| Compound | Symmetry | Theory | Magnitude of the Zn quadrupole coupling constant [MHz] | Highest nuclear quadrupole resonance frequency of zinc [MHz] | Principal EFG component Vzz at the Te site [×10²¹ V/m²] | ηQ(Te) |
|---|---|---|---|---|---|---|
| Cs₂ZnTe₂ | Ibam | r2SCAN+rVV10 | 2.47 | 0.654 | -21.3 | 0.29 |